Calculated properties

orthorhombic Sc5Ga2As2 (Cmce, No. 64) was studied in r2SCAN meta-GGA, where its average QTAIM charge of Sc equals 1.52 e, its average QTAIM charge of Ga equals -1.89 e and its average QTAIM charge of As equals -1.90 e.
Within r2SCAN+rVV10 shifted to the HSE06 gap, tetragonal CuCd2GaTe4 (I-42m, No. 121) is found to have a calculated offset of the absorption onset above the band gap of 0.03 eV, a direct absorption onset at α = 10 μm⁻¹ of 2.25 eV, an absorption coefficient at 589 nm from direct transitions of 7.1 per μm and a η_max of an ideal 0.5 μm thick solar cell (direct transitions only) of 31.8 %.